Ca on Al's site next to Ge on Al's site in α-Al2O3 (space group R-3c) (charge +2, spin 1, about C1 symmetry, nucleus: Ca with 6 O at 2.07 to 2.35 Å, part of the defect, 4.13 Å from the atom with the most spin) was studied in hybrid DFT (HSE06) (remark: the isotropic part lacks core polarization), where its isotropic ⁴³Ca hyperfine coupling a equals -12.5 MHz and its axial ⁴³Ca hyperfine coupling b (A∥ = a + 2b) equals -1.68 MHz.

A Ca-on-Ga substitution (Ca_Ga) in monoclinic Ga2O3 (charge 0, spin 1/2, on the Ga site with 6 O at a mean 2.00 Å, about C1 symmetry, nucleus: Ca with 6 O at 2.14 to 2.32 Å, part of the defect, 2.32 Å from the atom with the most spin) was studied in hybrid DFT (HSE06) (remark: the isotropic part lacks core polarization), where its isotropic ⁴³Ca hyperfine coupling a equals 2.24 MHz and its axial ⁴³Ca hyperfine coupling b (A∥ = a + 2b) equals -0.45 MHz.

A Ca-on-Y substitution neighboring a Si-on-Y substitution (Ca_Y–Si_Y) in cubic Y2O3 (space group No. 206) (charge -1, spin 1/2, on the Y site with 6 O at a mean 2.28 Å and the Y site with 6 O at a mean 2.28 Å, about C1 symmetry, nucleus: Ca with 6 O at 2.27 to 2.71 Å, part of the defect, 6.62 Å from the atom with the most spin) was studied in r2SCAN on HSE06 geometries (remark: this charge is never the stable one; the isotropic part lacks core polarization), where its isotropic ⁴³Ca hyperfine coupling a equals -0.50 MHz and its axial ⁴³Ca hyperfine coupling b (A∥ = a + 2b) equals -0.02 MHz.

A Ca-on-Al substitution (Ca_Al) in wurtzite AlN (charge +1, spin 1, about Cs symmetry, nucleus: Ca with 5 N at 2.16 to 2.85 Å, part of the defect, 2.23 Å from the atom with the most spin) was studied in hybrid DFT (HSE06) (remark: the isotropic part lacks core polarization), where its isotropic ⁴³Ca hyperfine coupling a equals -21.3 MHz and its axial ⁴³Ca hyperfine coupling b (A∥ = a + 2b) equals 3.48 MHz.